Calculated properties

compound & space group & theory & result \\
\hline
BiK$_2$Sn & Pbcm, orthorhombic & DFT-r2SCAN & spin polarisation of the current, negative for the minority spin 0.00 %; lowest plasma frequency of any direction 0.56 eV; highest plasma frequency of any direction 3.61 eV; resistivity times mean free path 81.5 10⁻¹⁶ Ω m²; resistivity times mean free path, along the best axis 32.8 10⁻¹⁶ Ω m²; resistivity times mean free path, along the worst axis 397.7 10⁻¹⁶ Ω m² \\
ZrNiIr & P63/mmc & DFT-r2SCAN & spin polarisation of the current, negative for the minority spin 0.00 %; lowest plasma frequency of any direction 4.15 eV; highest plasma frequency of any direction 4.90 eV; resistivity times mean free path 12.3 10⁻¹⁶ Ω m²; resistivity times mean free path, along the best axis 10.0 10⁻¹⁶ Ω m²; resistivity times mean free path, along the worst axis 14.0 10⁻¹⁶ Ω m² \\
LiRu$_2$Si & Fm$\bar{3}$m, cubic & DFT-r2SCAN & spin polarisation of the current, negative for the minority spin 0.00 %; lowest plasma frequency of any direction 8.69 eV; highest plasma frequency of any direction 8.69 eV; resistivity times mean free path 4.3 10⁻¹⁶ Ω m²; resistivity times mean free path, along the best axis 4.3 10⁻¹⁶ Ω m²; resistivity times mean free path, along the worst axis 4.3 10⁻¹⁶ Ω m² \\
HfSc$_2$Se$_4$ & Cmmm, orthorhombic & DFT-r2SCAN & spin polarisation of the current, negative for the minority spin 0.00 %; lowest plasma frequency of any direction 3.48 eV; highest plasma frequency of any direction 4.26 eV; resistivity times mean free path 18.3 10⁻¹⁶ Ω m²; resistivity times mean free path, along the best axis 15.4 10⁻¹⁶ Ω m²; resistivity times mean free path, along the worst axis 22.3 10⁻¹⁶ Ω m² \\
SrPd2Zn2 & I4/mmm & DFT-r2SCAN & spin polarisation of the current, negative for the minority spin 0.00 %; lowest plasma frequency of any direction 3.53 eV; highest plasma frequency of any direction 4.64 eV; resistivity times mean free path 19.2 10⁻¹⁶ Ω m²; resistivity times mean free path, along the best axis 17.5 10⁻¹⁶ Ω m²; resistivity times mean free path, along the worst axis 24.0 10⁻¹⁶ Ω m² \\
hexagonal Ge2Sb2Te5 & P-3m1 & r2SCAN+rVV10 & spin polarisation of the current, negative for the minority spin 0.00 %; root-mean-square Fermi velocity 3.15 10⁵ m/s; lowest plasma frequency of any direction 0.36 eV; resistivity times mean free path 388.2 10⁻¹⁶ Ω m²; resistivity times mean free path, along the best axis 289.2 10⁻¹⁶ Ω m²; plasma frequency along a 0.78 eV \\
InLa$_2$Ni$_2$ & P4/mbm, tetragonal & DFT-r2SCAN & spin polarisation of the current, negative for the minority spin 0.00 %; lowest plasma frequency of any direction 3.38 eV; highest plasma frequency of any direction 4.08 eV; resistivity times mean free path 16.0 10⁻¹⁶ Ω m²; resistivity times mean free path, along the best axis 13.3 10⁻¹⁶ Ω m²; resistivity times mean free path, along the worst axis 17.7 10⁻¹⁶ Ω m² \\
CaGePt$_3$ & P4/nmm, tetragonal & r2SCAN+rVV10 & spin polarisation of the current, negative for the minority spin 0.00 %; root-mean-square Fermi velocity 5.30 10⁵ m/s; lowest plasma frequency of any direction 2.61 eV; resistivity times mean free path 29.7 10⁻¹⁶ Ω m²; resistivity times mean free path, along the best axis 20.0 10⁻¹⁶ Ω m²; resistivity times mean free path, along the worst axis 39.3 10⁻¹⁶ Ω m² \\
Ti4SiN2 & Cmcm & DFT-r2SCAN & spin polarisation of the current, negative for the minority spin 0.00 %; lowest plasma frequency of any direction 2.04 eV; highest plasma frequency of any direction 3.87 eV; resistivity times mean free path 16.5 10⁻¹⁶ Ω m²; resistivity times mean free path, along the best axis 10.3 10⁻¹⁶ Ω m²; resistivity times mean free path, along the worst axis 34.1 10⁻¹⁶ Ω m² \\
1T-LiSe$_2$Ti & P$\bar{3}$m1, trigonal & r2SCAN+rVV10 & spin polarisation of the current, negative for the minority spin 92 %; root-mean-square Fermi velocity 2.75 10⁵ m/s; lowest plasma frequency of any direction 0.79 eV; resistivity times mean free path 53.3 10⁻¹⁶ Ω m²; resistivity times mean free path, along the best axis 38.6 10⁻¹⁶ Ω m²; resistivity times mean free path, along the worst axis 221.7 10⁻¹⁶ Ω m² \\
Bi$_2$La$_3$Se & P$\bar{3}$m1, trigonal & DFT-r2SCAN & spin polarisation of the current, negative for the minority spin 0.00 %; lowest plasma frequency of any direction 2.10 eV; highest plasma frequency of any direction 3.07 eV; resistivity times mean free path 34.5 10⁻¹⁶ Ω m²; resistivity times mean free path, along the best axis 28.6 10⁻¹⁶ Ω m²; resistivity times mean free path, along the worst axis 58.3 10⁻¹⁶ Ω m² \\
Nb$_2$O$_6$RbSr & P4/mmm, tetragonal & DFT-r2SCAN & spin polarisation of the current, negative for the minority spin 0.00 %; lowest plasma frequency of any direction 3.61 eV; highest plasma frequency of any direction 3.68 eV; resistivity times mean free path 21.3 10⁻¹⁶ Ω m²; resistivity times mean free path, along the best axis 21.3 10⁻¹⁶ Ω m²; resistivity times mean free path, along the worst axis 21.4 10⁻¹⁶ Ω m² \\
Bi$_4$La$_5$Te & Immm, orthorhombic & r2SCAN+rVV10 & spin polarisation of the current, negative for the minority spin 0.00 %; root-mean-square Fermi velocity 5.71 10⁵ m/s; lowest plasma frequency of any direction 2.47 eV; resistivity times mean free path 42.5 10⁻¹⁶ Ω m²; resistivity times mean free path, along the best axis 39.4 10⁻¹⁶ Ω m²; resistivity times mean free path, along the worst axis 47.3 10⁻¹⁶ Ω m² \\
Hf$_3$LaN$_4$ & P6$_3$/mmc, hexagonal & DFT-r2SCAN & spin polarisation of the current, negative for the minority spin 0.00 %; lowest plasma frequency of any direction 4.75 eV; highest plasma frequency of any direction 5.74 eV; resistivity times mean free path 13.5 10⁻¹⁶ Ω m²; resistivity times mean free path, along the best axis 10.4 10⁻¹⁶ Ω m²; resistivity times mean free path, along the worst axis 15.8 10⁻¹⁶ Ω m² \\
TeY$_2$Zn$_2$ & P$\bar{6}$m2, hexagonal & r2SCAN+rVV10 & spin polarisation of the current, negative for the minority spin 0.00 %; root-mean-square Fermi velocity 3.62 10⁵ m/s; lowest plasma frequency of any direction 2.09 eV; resistivity times mean free path 23.4 10⁻¹⁶ Ω m²; resistivity times mean free path, along the best axis 19.5 10⁻¹⁶ Ω m²; resistivity times mean free path, along the worst axis 39.1 10⁻¹⁶ Ω m² \\
HgRb₂AsBr₆ & Fm3̄m, cubic & r2SCAN+rVV10 & spin polarisation of the current, negative for the minority spin 0.00 %; root-mean-square Fermi velocity 7.40 10⁵ m/s; lowest plasma frequency of any direction 2.81 eV; resistivity times mean free path 47.4 10⁻¹⁶ Ω m²; resistivity times mean free path, along the best axis 47.4 10⁻¹⁶ Ω m²; resistivity times mean free path, along the worst axis 47.4 10⁻¹⁶ Ω m² \\